formula & space group & case & functional & remark & result & observed \\
\hline
CdCu2SiTeSe3 & No. 8 & - & r²SCAN+rVV10 & - & E_form -0.4 eV per atom & - \\
Y2Zr2O7 & Fd-3m & (111) surface & DFT (r2SCAN) & may be polar & surface energy per unit area 1.5 J m-2 & - \\
alpha-MgCl2 & No. 166 & - & r²SCAN+rVV10 & - & E_form -2.2 eV per atom & formation enthalpy = -153.28 kcal/mol (chloromagnesite) \\
tilasite (CaMgAsO4F) & - & - & hybrid DFT (HSE06) & - & calculated direct gap E_g^dir 6.37 eV & - \\
GaAg3Ca2 & No. 8 & - & DFT (r2SCAN) & - & shear modulus μ 18 GPa; Young's modulus 49 GPa & - \\
Al2NiTi3C & No. 227 & oxygen interstitial & DFT (r2SCAN) & - & binding energy (BE) of one additional O atom 5.05 eV; volume occupied by a single inserted O atom 0.3 Å^3; net spin moment change of the simulation cell after inserting one oxygen atom 0.00 μB & - \\
vysotskite (PdS) & P42/m & - & DFT (r2SCAN) & - & net magnetization 0.0 μB per atom & - \\
Li8As2Se & No. 166 & - & r²SCAN+rVV10 & - & net magnetization 0.0 μB per atom & - \\
Ru2SeS3 & No. 4 & calcium atom occupying a ruthenium lattice site & r²SCAN, against HSE06's band edges & - & depth of the donor charge transition level from the CBM 0.71 eV; depth ΔE of the deepest defect level from the closer of E_c and E_v 0.71 eV & - \\
Sc6La17SbO36 & No. 1 & - & DFT-PBEsol & - & E_form -3.4 eV per atom & - \\
SmMgIn & P-62m & (21-31) surface & DFT (r2SCAN) & - & surface energy per unit area 1.1 J m-2 & - \\
NaSr7Ag8As8O32 & No. 8 & - & hybrid DFT (HSE06) & - & calculated band gap E_g 0.7 eV & - \\
Cu28LuLa3O48 & No. 202 & - & r²SCAN+U & - & shear modulus μ 97 GPa; Young's modulus 251 GPa & - \\
tetradymite (Bi14Te13S8) & No. 148 & - & r²SCAN+rVV10 & - & net magnetization 0.0 μB per atom & - \\
ZnAg2GeTe4 & No. 82 & (110) surface & the study of adsorption in HSE06+D4 (starting from r²SCAN's structures) & - & CO adsorption energy (HSE06+D4) -0.48 eV & - \\
Ba3P2O8 & No. 166 & - & DFT (r2SCAN) & - & E_form -3.2 eV per atom & formation enthalpy = -992 kcal/mol, or -3.31 eV/atom (298 K) \\
CoErC2 & No. 38 & (111) surface, spin-unpolarized & DFT (r2SCAN) & - & surface energy per unit area 1.8 J m-2 & - \\
Cd3PdRb & No. 74 & - & DFT (r2SCAN) & - & net magnetization 0.0 μB per atom & - \\
Zr3Hf2N4 & No. 164 & (10-13) surface & RPBE & on (10−13) & RPBE energy barrier for dissociative chemisorption of CO(g) 0.00 eV & - \\
YAsS & No. 62 & - & hybrid DFT (HSE06) & - & calculated band gap E_g 0.0 eV & - \\
GaAu & No. 11 & (11-1) surface & DFT (r2SCAN) & - & r2SCAN energy change on adsorption of NH3 without dissociation -0.73 eV & - \\
Gd2Sb & I4/mmm & (114) surface & r²SCAN+rVV10 & - & surface energy per unit area 1.1 J m-2 & - \\
Pt3K2O8 & No. 12 & - & DFT (r2SCAN) & - & E_form -0.9 eV per atom & - \\
InGeTe2 & No. 166 & - & DFT (r2SCAN) & - & net magnetization 0.0 μB per atom & - \\
Hf5MgN5 & No. 12 & - & DFT (r2SCAN) & - & shear modulus μ 140 GPa; Young's modulus 348 GPa & - \\
DyCrO3 & Pnma & - & r²SCAN+rVV10 & - & shear modulus μ 108 GPa; Young's modulus 278 GPa & - \\
CoUGe & No. 62 & (101) surface & DFT (r2SCAN) & on (101), with the saddle 0.74 eV below the gas & dissociative adsorption barrier of gas-phase H2O (r2SCAN) 0.00 eV & - \\
BaNi2As2O8 & No. 148 & - & r²SCAN+U+rVV10 & - & mass per unit volume 5.39 g/cm^3; energy above the lowest-energy combination of other phases -24 meV per atom & - \\
Pu2Tl3 & I4/mmm & (107) surface & DFT (r2SCAN) & - & WF 3.5 eV & - \\
SnTi3N2 & No. 194 & (0001) surface & DFT (r2SCAN) & - & WF 4.9 eV & - \\
Ti2Zr2C3 & No. 12 & (001) surface & DFT (r2SCAN) & on (001), O next to Ti and Zr, H to Zr & energy barrier for H2O dissociation from the molecularly adsorbed state (r²SCAN) 0.01 eV; r2SCAN saddle-point energy for H2O dissociation -1.088 eV & - \\
VMgSi2O6 & No. 15 & - & BEEF-vdW & - & E_form -2.6 eV per atom & - \\